First-principles data

When HfVN$_2$ [P$\bar{6}$m2, #187] is calculated with GGA-PBEsol, the volume is 10 Å³/atom.

We ran r²SCAN on Tl$_3$BiSe$_3$ [R3m, #160] and found that its density is 7.875 g/cm³, its mean distance to the nearest neighbour is 2.878 Å, its lattice constant a is 9.844 Å, its lattice constant c is 7.983 Å and its mean distance from the Bi site to its 3 nearest neighbours is 2.695 Å.